| compound | space group | system | theory | result |
|---|---|---|---|---|
| CuIn4AlTe8 | No. 111 | - | HSEsol | calculated direct band gap 1.156 eV |
| BaP2O6 | P-31m | on the lattice of RaP2O6 | r2SCAN+D4 | calculated band gap 4.93 eV |
| HfCoZn | Cmcm | -0.75% uniaxial strain along [100] | WC | electronic DOS in a window of about ±0.2 eV centered on the Fermi energy 0.536 states/eV per atom |
| Mg7ZnGe4 | No. 215 | - | r²SCAN | lattice constant a 6.314 Å; density 3.470 g/cm3; average nearest-neighbor distance 2.723 Å |
| Zn2Sn2As3Sb | C2 | - | HISS | volume 26.4 Å³ per atom |
| Ta3HfW2 | No. 123 | - | HSE | K0 201 GPa |
| YCu | No. 194 | on the lattice of YPt | GGA-PBEsol | magnetic moment per atom 0.00 μB per atom |
| Hf6Sc2In | No. 71 | - | GGA-PBEsol | electronic DOS in a window of about ±0.4 eV centered on the Fermi energy 1.130 states/eV per atom; isotropic shear modulus μ (Hill approximation) 46.66 GPa; Young's modulus E in the Hill approximation 120.7 GPa; max. Γ phonon freq. (computed cell) 209.8 1/cm; Sc8In–Hf8In mixing energy (I4/mmm endmembers as reference) 20.50 meV atom⁻¹; Poisson's ratio (Voigt–Reuss–Hill average) 0.293 |
| Zr2InMg | No. 123 | on the lattice of Zr2InAl | r²SCAN | resistivity–mean free path product in the basal plane 9.789 10⁻¹⁶ Ω m² |
| wolframite-type gallium orthotantalate | No. 13 | - | MN15-L | average electron effective mass 0.91 m_0 |
| MgZnS2 | No. 160 | - | LDA | formation energy from the elements -1.19 eV per atom |
| BiTeF | No. 186 | - | r²SCAN | calculated direct band gap 1.717 eV |